When TiV5N3 (Cm) is calculated with r2SCAN, the theoretical density is 6.00 g/cm³, the energy relative to competing phases is 23 meV atom⁻¹, the cohesive energy (E_coh) is 5.87 eV/atom and the total density of states (TDOS) at EF is 0.46 per eV per atom.
We ran optB86b-vdW on lanthanum mononitride (LaN) (R3m) and found that its theoretical density is 6.87 g/cm³ and its energy relative to competing phases is -178 meV atom⁻¹. In the lab, LaN (cubic, Fm-3m) shows a density of 6.73 g/cm³ (298 K).
We ran HSE06 on LaBi2Te4I (R3m) and found that its calculated E_gap is 1.4 eV.
We ran isotropic Eliashberg theory in r2SCAN on LaPdSi3 (I4mm) (spin-orbit: if heavy) and found that its isotropic Eliashberg Tc is 0.5 K. Experiment gives it a superconducting temperature of 2.6 K (BaNiSn3 type).
When RbHgAuSnTe4 (C2) is calculated with r2SCAN, the calculated E_gap is 1.1 eV.
When InAlO2 (Fd-3m) is calculated with r2SCAN, the theoretical density is 4.54 g/cm³, the energy relative to competing phases is 301 meV atom⁻¹ and the cohesive energy (E_coh) is 5.07 eV/atom.
When Li24B3As3(PO4)8 (P321) is calculated with r2SCAN+rVV10, the net spin moment is 0.0 μB per atom.
When a Ca2Mg2Cu6Zn9(01-12) slab (R-3m) is calculated with r2SCAN, the surface energy σ is 1.1 J m-2.
When lanthanum gallium garnet (La3Ga5O12) (Ia-3d) is calculated with G0W0@r2SCAN (with r2SCAN's spin-orbit coupling added), the calculated lowest direct G₀W₀ quasiparticle gap including SOC is 5.32 eV and the calculated energy difference between the lowest direct and fundamental quasiparticle gaps (G₀W₀ including spin–orbit coupling) is 0.00 eV.
When ScAlTeO6 (P321) is calculated with r2SCAN, the bulk modulus K is 189 GPa.
When a (100) slab of galena (lead monosulfide) is calculated with r2SCAN, the ionization potential is 4.4 eV. Experimentally, PbS (Fm-3m) has an ionisation energy of 5 eV (photoemission threshold).
When TiSnS4 (P-3m1) is calculated with r2SCAN+rVV10, the net spin moment is 0.0 μB per atom.